DFT results

Crystal	Space group	experimental value	Method	Unit-cell parameter a [Å]	Calculated density [g/cm³]	Average nearest-neighbor distance [Å]
cubic HfO<sub>2</sub>	#225	a = 5.11 Å (cubic), density 10.3 g/cm³ (fluorite, high-temperature phase)	DFT (PBEsol)	5.021	11.05	2.174